Compound & Space group & System & Theory & Lowest optical phonon at the zone centre (negative if imaginary) [cm⁻¹] \\
\hline
intermetallic Sc2AgGa3 & Pmm2, no. 25 & pressure: 12 GPa & DFT (r2SCAN) & 88.64 \\
molybdenum phosphide (MoP) & Cmcm, no. 63 & in the CrP lattice & hybrid DFT (HSE06) & 194.1 \\
delafossite copper scandium oxide & R-3m, no. 166 & - & DFT (r2SCAN) & -254.4 \\
AlB2-type zirconium diboride & - & biaxially strained by -1% in the (10-10) plane & DFT (r2SCAN) & 460.8 \\
intermetallic CaInAuAl & Cmc21, no. 36 & - & PET-OMat-S (machine-learned potential) & 60.67 \\
Ba2TaSnO6 (barium tantalum tin oxide) & P4/mmm, no. 123 & uniaxial [110] strain of +1.5% & DFT-PBEsol & -62.05 \\
tetragonal silicon disulfide & I-42d, no. 122 & uniaxial [100] strain of +1% & DFT (r2SCAN) & 123.2 \\
GaBrI2 & P-1, no. 2 & pressure: 2 GPa & HSE06+D3 & 31.15 \\